First-principles data

Formula & Symmetry & Case & Method & Remark & ⁹¹Zr anisotropic hyperfine coupling constant b (A∥ = a + 2b) [MHz] \\
\hline
monoclinic ZrO$_2$ & P2$_1$/c & complex of a substitutional Cl impurity at the O site and a substitutional Ca impurity at the Zr site, charge 0, spin 1/2, on the O site with 3 Zr at a mean 2.09 Å, about C1 symmetry, nucleus: Zr with 7 O at 2.07 to 2.29 Å and 1 Cl at 2.87 Å, 2.13 Å from the atom with the most spin & DFT-HSE06 & this charge is never the stable one; the isotropic part lacks core polarization & -0.36 \\